{"formula": "indium aluminum antimonide (In₅AlSb₆)", "sg": "Cm, no. 8", "case": "in the Ga₅AlSb₆ lattice", "xc": "GGA-PBEsol", "average nearest-neighbor distance [angstrom]": 2.640, "average distance from the In site to its 4 nearest neighbors [angstrom]": 2.691}
{"formula": "yttrium ruthenium phosphide (YRu₂P₂)", "sg": "I4/mmm, no. 139", "case": "+2% [001] uniaxial strain, lateral dimensions fixed", "xc": "r²SCAN", "average nearest-neighbor distance [angstrom]": 2.495, "shortest Ru nearest-neighbour distance [angstrom]": 2.341, "longest Ru–neighbour distance in the first coordination sphere [angstrom]": 2.341}
{"formula": "Ga₆Te₃Se₂S", "case": "2D slab, ε_biax = +1% in plane", "xc": "GGA-PBE", "average nearest-neighbor distance [angstrom]": 2.512, "vertical distance between the top and bottom atoms [angstrom]": 5.154, "shortest Se nearest-neighbour distance [angstrom]": 2.497, "longest Se–neighbour distance in the first coordination sphere [angstrom]": 2.552}
{"formula": "scandium indium nitride (Sc₂InN₃)", "sg": "P-3m1, no. 164", "case": "biaxially strained by +2% in the (10-10) plane, cell otherwise fixed", "xc": "r²SCAN", "average nearest-neighbor distance [angstrom]": 2.279, "shortest N nearest-neighbour distance [angstrom]": 2.261, "longest N–neighbour distance in the first coordination sphere [angstrom]": 2.355}
{"formula": "RuCuAl2", "sg": "Cmmm", "case": "-1.5% biaxial strain in the (100) plane, other dimensions held", "xc": "GGA-PBEsol", "average nearest-neighbor distance [angstrom]": 2.527, "shortest Ru nearest-neighbour distance [angstrom]": 2.509, "longest Ru–neighbour distance in the first coordination sphere [angstrom]": 3.005}
{"formula": "Sc4InAlN6", "sg": "C2/m", "case": "+2% uniaxial strain along [001], other dimensions held", "xc": "GGA-PBE", "average nearest-neighbor distance [angstrom]": 2.210, "shortest Sc nearest-neighbour distance [angstrom]": 2.190, "longest Sc–neighbour distance in the first coordination sphere [angstrom]": 2.357}
{"formula": "cadmium zinc gallium oxide (CdZnGa₄O₈)", "sg": "C2/m, no. 12", "case": "biaxially strained by +1% in the (001) plane, cell otherwise fixed", "xc": "GGA-PBE", "average nearest-neighbor distance [angstrom]": 1.974, "shortest Zn nearest-neighbour distance [angstrom]": 2.123, "longest Zn–neighbour distance in the first coordination sphere [angstrom]": 2.207}
{"formula": "MnFeCo2", "sg": "Imm2", "case": "+2.4% biaxial strain in the (001) plane, other dimensions held", "xc": "GGA-PBEsol", "average nearest-neighbor distance [angstrom]": 2.438, "shortest Fe nearest-neighbour distance [angstrom]": 2.421, "longest Fe–neighbour distance in the first coordination sphere [angstrom]": 2.885}
{"formula": "α-cristobalite SiO2", "sg": "P43212", "case": "+2% uniaxial strain along [110], other dimensions held", "xc": "GGA-PBE", "average nearest-neighbor distance [angstrom]": 1.635, "shortest Si nearest-neighbour distance [angstrom]": 1.635, "longest Si–neighbour distance in the first coordination sphere [angstrom]": 1.636}
{"formula": "strontium calcium silicide (SrCaSi)", "sg": "Pnma, no. 62", "case": "biaxially strained by +2% in the (001) plane, cell otherwise fixed", "xc": "r²SCAN", "average nearest-neighbor distance [angstrom]": 3.142, "shortest Sr nearest-neighbour distance [angstrom]": 3.275, "longest Sr–neighbour distance in the first coordination sphere [angstrom]": 3.877}
{"formula": "Sn₄GeS₅Se₅", "sg": "P3m1, no. 156", "case": "biaxially strained by -4.5% in the (0001) plane, cell otherwise fixed", "xc": "PBE+D3(BJ)", "average nearest-neighbor distance [angstrom]": 2.566, "shortest S nearest-neighbour distance [angstrom]": 2.453, "longest S–neighbour distance in the first coordination sphere [angstrom]": 2.550}
{"formula": "lanthanum scandium tantalum oxide (LaScTa₂O₈)", "sg": "Cm, no. 8", "case": "+2% [100] uniaxial strain, lateral dimensions fixed", "xc": "GGA-PBEsol", "average nearest-neighbor distance [angstrom]": 1.986, "shortest Ta nearest-neighbour distance [angstrom]": 1.837, "longest Ta–neighbour distance in the first coordination sphere [angstrom]": 2.168}